Calculated properties

[PBE0-D3(BJ)//ωB97X-D3(BJ)] gas-phase dissociative ionization e⁻ + PHMe → PH⁺ + CH3 + 2 e⁻ (remark: not checked against measurements): reaction threshold energy from thermochemistry at 0 K = 13.12 eV